Computed values

an O vacancy near the interface of amorphous HfO2 on monolayer MoS2, 1.1 Å into the amorphous HfO2 from interface 1 by r²SCAN+rVV10 (remark: one site in one model; one charge is only metastable; the defect moves or rebonds away from this site; a lower structure may be missing; the same calculation in HSE06 missed its lab check) → thermodynamic charge transition level ε(+2/0) relative to the valence band maximum of monolayer MoS2 2.67 eV
O dangling bond (backed by one Al) near the interface of amorphous Al2O3 on monolayer MoS2, 0.3 Å into the amorphous Al2O3 from interface 2 by HSE06+D3(BJ) (remark: one site in one model; a metastable level; includes a wider rearrangement of the stack; the carrier is trapped on other atoms nearby; not converged with the cell's size; this method missed its lab check) → thermodynamic charge transition level ε(+1/0) relative to the valence band maximum of monolayer MoS2 1.78 eV, transition level below conduction band of monolayer MoS2 (+1/0) 0.34 eV, thermodynamic transition level ε(+1/0) relative to the valence band maximum of amorphous Al2O3 2.90 eV, thermodynamic transition level (+1/0), energy below the conduction band minimum of amorphous Al2O3 2.54 eV